According to ωB97M-V//ωB97X-D3(BJ), gaseous WCl2Br3 (name: tribromodichlorotungsten) has a W-centred 5d character of the orbital holding the additional electron in the structurally relaxed anion of 66 %, a Br-centred 4p character of the orbital holding the additional electron in the structurally relaxed anion of 19 %, a Cl-centred 3p character of the orbital holding the additional electron in the structurally relaxed anion of 11 % and a root-mean-square radius of the excess electron's orbital at the optimized anion geometry of 1.8 angstrom. According to ωB97M-V//ωB97X-D3(BJ), gaseous WMe3 (name: trimethyltungsten) (remark: spin-contaminated) has a W-centred 5d character of the orbital holding the additional electron in the structurally relaxed anion of 40 %, a W-centred 6s character of the orbital holding the additional electron in the structurally relaxed anion of 28 %, a fraction of the relaxed anion's excess-electron orbital outside the occupied free-atom shells of 25 % and a root-mean-square radius of the excess electron's orbital at the optimized anion geometry of 2.9 angstrom. According to ωB97M-V//ωB97X-D3(BJ), gaseous WH2F3 (name: trifluorodihydridotungsten) (remark: a ground state's spin is unsure; spin-contaminated) has a W-centred 5d character of the orbital holding the additional electron in the structurally relaxed anion of 80 %, a W-centred 6s character of the orbital holding the additional electron in the structurally relaxed anion of 12 %, a F-centred 2p character of the orbital holding the additional electron in the structurally relaxed anion of 4 % and a root-mean-square radius of the excess electron's orbital at the optimized anion geometry of 1.4 angstrom. According to ωB97M-V//ωB97X-D3(BJ), gaseous WF3(NH2) (name: amidotrifluorotungsten) has a W-centred 5d character of the orbital holding the additional electron in the structurally relaxed anion of 77 %, a F-centred 2p character of the orbital holding the additional electron in the structurally relaxed anion of 14 %, a fraction of the relaxed anion's excess-electron orbital outside the occupied free-atom shells of 4 % and a root-mean-square radius of the excess electron's orbital at the optimized anion geometry of 1.3 angstrom. According to ωB97M-V//ωB97X-D3(BJ), gaseous WF5(OtBu) (name: (tert-butoxo)pentafluorotungsten) has a W-centred 5d character of the orbital holding the additional electron in the structurally relaxed anion of 67 %, a F-centred 2p character of the orbital holding the additional electron in the structurally relaxed anion of 26 %, a fraction of the relaxed anion's excess-electron orbital outside the occupied free-atom shells of 7 % and a root-mean-square radius of the excess electron's orbital at the optimized anion geometry of 1.3 angstrom.